Formula; Space group; Case; Method; Remark; Result
ordered W₀.₅Mo₀.₅Co₃; P6̄m2; (112̄0) biaxial strain, ε = +0.8%; EAM (force field); -; "energy difference ΔE with respect to the unstrained lattice -15.82 meV atom⁻¹; avg. in-plane stress (+ = tension) -2.558 GPa"
Si₃GeSn₂; Imm2; under biaxial strain of +2% in the (001) plane, other dimensions fixed; r2SCAN meta-GGA; -; "energy difference ΔE with respect to the unstrained lattice 9.316 meV atom⁻¹; avg. in-plane stress (+ = tension) 2.948 GPa"
ZrGeO4; I41/a; +2.4% biaxial strain in the (110) plane; PET-MAD-S 1.6 (machine-learned potential); -; "energy difference ΔE with respect to the unstrained lattice 13.26 meV atom⁻¹; avg. in-plane stress (+ = tension) 8.235 GPa"
GaAl₃Sb₂As₂; Cmm2; under biaxial strain of +3.6% in the (001) plane, other dimensions fixed; DFT-LDA; -; "energy difference ΔE with respect to the unstrained lattice 27.32 meV atom⁻¹; avg. in-plane stress (+ = tension) 4.468 GPa"
Ta2PdSe6; -; sheet, +1.6% uniaxial strain in its plane, at right angles to a shortest lattice vector; MACE-MPA-0 (machine-learned potential); -; "energy difference ΔE with respect to the unstrained lattice 2.189 meV atom⁻¹; σ2D (uniaxial, tensile positive) 1.201 N/m"
LiBaTeF; P4/nmm; (110) biaxial strain, ε = -0.8%; PET-MAD-S 1.6 (machine-learned potential); -; "energy difference ΔE with respect to the unstrained lattice 0.618 meV atom⁻¹; avg. in-plane stress (+ = tension) -0.516 GPa"
GaScMgO₄; R3m; +0.5% strain applied along the [0001] axis; DFT (PBEsol); -; "energy difference ΔE with respect to the unstrained lattice 0.117 meV atom⁻¹; axial stress under uniaxial loading (tensile positive) 0.852 GPa"
CrW₄; R3̄m; (112̄0) biaxial strain, ε = -2%; PET-OMat-S (machine-learned potential); -; "energy difference ΔE with respect to the unstrained lattice 19.20 meV atom⁻¹; avg. in-plane stress (+ = tension) -10.43 GPa"
Dion–Jacobson layered perovskite Nb₂LaCsO₇; -; +2.25% strain applied along the [001] axis; DFT (PBEsol); -; "energy difference ΔE with respect to the unstrained lattice 1.586 meV atom⁻¹; axial stress under uniaxial loading (tensile positive) 1.604 GPa"
TiGeSiO₆; P2; -2% strain applied along the [010] axis; DFT (PBEsol); -; "energy difference ΔE with respect to the unstrained lattice 1.258 meV atom⁻¹; axial stress under uniaxial loading (tensile positive) -1.157 GPa"
ZnK₆S₄; P6₃mc; +1.5% strain applied along the [112̄0] axis; DFT (PBEsol); -; "energy difference ΔE with respect to the unstrained lattice 0.609 meV atom⁻¹; axial stress under uniaxial loading (tensile positive) 0.497 GPa"
B3 ZnO; -; (111) biaxial strain, ε = +1.5%; rigid-ion Morse (force field); -; "energy difference ΔE with respect to the unstrained lattice 4.128 meV atom⁻¹; avg. in-plane stress (+ = tension) 3.733 GPa"
Nb₅C₂N₃; Immm; (001) biaxial strain, ε = -1.2%; PET-OMAD-S (machine-learned potential); -; "energy difference ΔE with respect to the unstrained lattice 5.355 meV atom⁻¹; avg. in-plane stress (+ = tension) -6.766 GPa"
TiSi₂O₆; C222; -2.4% [010] uniaxial strain, lateral dimensions fixed; PET-OMat-S (machine-learned potential); -; "energy difference ΔE with respect to the unstrained lattice 4.011 meV atom⁻¹; axial stress under uniaxial loading (tensile positive) -3.294 GPa"
TiMo2; Fmmm; +1% biaxial strain in the (010) plane; EAM (force field); -; "energy difference ΔE with respect to the unstrained lattice 3.612 meV atom⁻¹; avg. in-plane stress (+ = tension) 3.506 GPa"
BiFeSrBaO₆; F4̄3m; +0.5% strain applied along the [110] axis; PET-OMat-S (machine-learned potential); "not the ground state; doubtful"; "energy difference ΔE with respect to the unstrained lattice 0.195 meV atom⁻¹; axial stress under uniaxial loading (tensile positive) 0.866 GPa"
ordered W₀.₅Mo₀.₅O₃; Cmcm; (001) biaxial strain, ε = -1.5%; DFT (PBEsol); -; energy difference ΔE with respect to the unstrained lattice 7.496 meV atom⁻¹
cubic ZrBaO₃; Pm3̄m; [001], [110] shear strain component = +0.75%; DFT (PBEsol); -; "energy difference ΔE with respect to the unstrained lattice 0.218 meV atom⁻¹; τ_shear 0.648 GPa"
AlGa₂Sb₃; P3m1; under biaxial strain of +2% in the (101̄0) plane, other dimensions fixed; r2SCAN meta-GGA; -; "energy difference ΔE with respect to the unstrained lattice 9.285 meV atom⁻¹; avg. in-plane stress (+ = tension) 2.446 GPa"
ordered Ga₀.₅Al₀.₅As; C222; under biaxial strain of +3% in the (010) plane, other dimensions fixed; PET-OMAD-S (machine-learned potential); -; "energy difference ΔE with respect to the unstrained lattice 17.48 meV atom⁻¹; avg. in-plane stress (+ = tension) 3.859 GPa"
ZrCu; Pm3̄m; (111) biaxial strain, ε = +3%; SevenNet-0 (machine-learned potential); -; "energy difference ΔE with respect to the unstrained lattice 15.66 meV atom⁻¹; avg. in-plane stress (+ = tension) 4.892 GPa"
ordered Sc₀.₅Al₀.₅N; Pna2₁; (100) biaxial strain, ε = -0.75%; SevenNet-0 (machine-learned potential); doubtful: it relaxed to a cell whose proportions differ from the given one's by over 8%; "energy difference ΔE with respect to the unstrained lattice 0.931 meV atom⁻¹; avg. in-plane stress (+ = tension) -1.599 GPa"
zinc-blende GaN; -; -1.5% strain applied along the [111] axis; DFT (PBE); -; "energy difference ΔE with respect to the unstrained lattice 2.881 meV atom⁻¹; axial stress under uniaxial loading (tensile positive) -5.154 GPa"
Zr₃Ge₃N₈; C2; (100) biaxial strain, ε = +1%; SevenNet-l3i5 (machine-learned potential); -; "energy difference ΔE with respect to the unstrained lattice 1.336 meV atom⁻¹; avg. in-plane stress (+ = tension) 1.631 GPa"